[r2SCAN ΔSCF on r2SCAN+rVV10 geometries] α-cristobalite SiO2 (101) with silanol number αOH = 4.9 nm⁻² (single silanols), C atom (in C7H12HfNO; bonded to 3 H and N; one of 2 alike) of the adsorbed product of the step O-Hf(C5H5)(NMe2)2* + H2O → O-Hf(C5H5)(NMe2)(OH)* + HNMe2 (earlier: HfCp(NMe2)3 binds at O-H and loses NMe2 as HNMe2), coverage 0.61 per nm² (remark: its lab check passed, but had no case like this; the product may have lower forms): C 1s BE (vs. E_vac of the adsorbate-free surface, one-point calibration to experiment) = 291.03 eV